- oxygen on Re(0001): BEEF-vdW (VASP) O adatom adsorption energy (1/4 ML) -3.44 eV, oxygen adsorption energy for the coverage step from 1/4 to 1/2 ML -3.35 eV, differential O adsorption energy from 1/2 to 1 ML -3.05 eV
- Si hopping along C(for Si³⁺)-O-Si⁴⁺ at a Si(001)/SiO2 interface, model A (across 5: Si-O-Si 134°): HSE06 (VASP, on relaxed structures, arrangements: 3) formation energy referenced to the atom in crystalline Si 1.71 eV, energy difference for the hop (final minus initial) 1.27 eV
- sample 3 of the a-Ti0.33(Si,Ge)0.67/Si0.5Ge0.5 contact stack with Ga in place of Si in the amorphous layer (site 2, coordination shell of 2 Ti, 3 Ge and 1 Si): PET-MAD (a learned potential, unrelaxed) segregation energy E_seg from the bulk -0.184 eV
- Σ = 11 (332) boundary in tungsten with Si replacing the host atom at its most spacious site plus interstitials B at position 2 and O at position 3: LDA (SIESTA, unrelaxed, minimal basis) RA 0.7595 fΩ m²
- Σ5(210) GB in Rh with Si substituted at the compressed site: PET-MAD (a learned potential) GB segregation energy E_seg per defect -1.60 eV, grain boundary energy -0.211 J/m², grain-boundary free volume 0.910 Å
- Σ27(115) grain boundary in Cu, second form, with its tight atom taken out: PET-MAD (a learned potential) GB segregation energy E_seg per defect -1.22 eV, grain boundary energy 0.772 J/m², grain-boundary free volume 0.182 Å
- Se for Si in the film (site 2, with 4 Ti, 1 Ge and 3 Si as neighbours) at a contact of amorphous Ti0.50(Si,Ge)0.50 on Si0.5Ge0.5, sample 24: PET-MAD (a learned potential, unrelaxed) segregation energy E_seg from the bulk -1.26 eV
- Ru Σ7(0001) twist grain boundary with S substituted at the tight site: PET-MAD (a learned potential) GB segregation energy E_seg per defect -1.22 eV, grain boundary energy 0.653 J/m², grain-boundary free volume 0.390 Å
- Ga-for-Si substitution at plane 2, site 1 (4-fold coordinated by Si) in a-Ti0.50Si0.50-on-Si contact sample 23: r2SCAN (VASP, relaxed) segregation energy E_seg from the bulk -0.454 eV, n-SBH change 0.219 eV, volume change on adding the dopant -0.157 Å^3
- oxygen on W(110), after 2 L of O2 at 450 K: the mean of r2SCAN and BEEF-vdW adsorption energy of the last-adsorbed oxygen atoms -4.15 eV, average O adsorption energy -4.11 eV
- oxygen on Pt(111): r2SCAN (our DFT code, four layers) O adatom adsorption energy (1/4 ML) -1.22 eV, oxygen adsorption energy for the coverage step from 1/4 to 1/2 ML -0.682 eV, change in work function at a coverage of 1/4 monolayer 0.09 eV, perpendicular O–substrate stretch at θ = 1/4 ML 471 1/cm
- Σ5(310) grain boundary in molybdenum with carbon segregated to interstitial site 1: r2SCAN (CP2K, on a learned potential's structure) RA 1.691 fΩ m²
- O2 on a monolayer of Os on Ir(111), with oxygen at 3/4 ML: r2SCAN (VASP) E_a for O2 dissociation 0.40 eV, O2 adsorption energy (dissociative) -2.70 eV, work function of the surface before the arrival of O2 5.93 eV
- Σ13(134) grain boundary in Cu with S in hole 1 and C in hole 2 and O for its roomy atom: PET-MAD (a learned potential, grain ang: 16, relaxed ang: 12) GB segregation energy E_seg per defect -0.727 eV, grain boundary energy -0.157 J/m², grain-boundary free volume 1.22 Å
- S for Si in plane 2 (site 2, with 1 Ti and 4 Si as neighbours) at a contact of amorphous Ti0.50Si0.50 on Si, sample 26: HSE06 with spin–orbit coupling segregation energy E_seg from the bulk -1.73 eV, n-SBH change -0.132 eV
- oxygen on the (0001) face of beryllium subjected to -4.9% strain: the mean of r2SCAN and BEEF-vdW (remark: the structure didn't stay intact; may be unconverged) change in work function at a coverage of 1/4 monolayer 0.41 eV